Nb2VN3 (Pmn21), (100) surface, 8.7 Å film
functional: RPBE
remark: doubtful: it includes the strain energy of another functional's geometry
surface energy γ: 2.58 J/m2